When tetragonal MnRu5Ga4 (P4/mmm, #123) is calculated with r²SCAN+rVV10, the density of states within about 0.2 eV of the Fermi energy is 0.657 states/eV per atom, the spin polarisation in the vicinity of the Fermi level is 30.16 % and the largest local spin magnetic moment μ_spin is 3.270 μ_B. When the (010) surface plane of monoclinic BaCuSn (C2/m, #12) (slab thickness = 8.7 Å) is calculated with DFT-PBEsol, the density of states within about 0.2 eV of the Fermi energy is 0.518 states/eV per atom.